Within PBE, cubic As4Cd3Li4Zn (space group P-43m) is found to have a formation enthalpy of -0.49 eV atom⁻¹.

Within MACE-MPA-0+D3(BJ) (machine-learned potential), rhombohedral AlCdGa3MgO8 (space group R3m) is found to have a formation enthalpy of -2.30 eV atom⁻¹.

Within PBE, hexagonal CSiW2 (space group P-6m2) (remark: doubtful: it includes the strain energy of another functional's geometry) is found to have a formation enthalpy of 0.01 eV atom⁻¹.

Within PET-OMat-S (machine-learned potential), Fe3Cu (space group Pm-3m) is found to have a formation enthalpy of 0.12 eV atom⁻¹.